WSe2 (space group P63mc), (0001) slab, Se-terminated, with W, Se and Se beneath, from the bulk band edges by HSE06 -> electron affinity 3.7 eV [experimental value: WSe2 (P63/mmc): electron affinity = 4 eV (n-type)]
Ca2ZrTiSi2O10 (space group P-1), La substitutional on Ca (La_Ca) by r²SCAN with HSE06 band edges (remark: further charges may be stable) -> unpaired electrons (charge +1) 0.00, unpaired electrons (charge 0) 1
Sr3GaN3 (space group P63/m), Ga antisite on the Sr site (Ga_Sr), at the chemical potential limit most favorable to the defect by r²SCAN with HSE06 band edges (remark: further charges may be stable) -> formation energy with Fermi level at valence band top (charge +1) 0.93 eV
InPS4 (space group I-4), Zn substitutional on In (Zn_In), at the chemical potential limit most favorable to the defect by r²SCAN with HSE06 band edges -> formation energy with Fermi level in mid gap 0.09 eV
MnCo2 (space group Cmcm), (001) slab, MnCo2-terminated, with MnCo2 beneath by r2SCAN -> tensile surface stress averaged over directions 0.5 N/m
GaAl2P3 (space group Cc), H interstitial (H_i), at the chemical potential limit most favorable to the defect by r²SCAN with HSE06 band edges -> formation energy with Fermi level in mid gap 2.09 eV
hexagonal Mn3Sn, (0001) slab, Mn3Sn-terminated, with Mn3Sn beneath by r2SCAN -> work function 4.2 eV
C40 WSi2, (0001) slab, WSi2-terminated, with WSi2 beneath by r2SCAN -> work function 4.2 eV [experimental value: WSi2 (I4/mmm): work function = 4.7 eV (300 K)]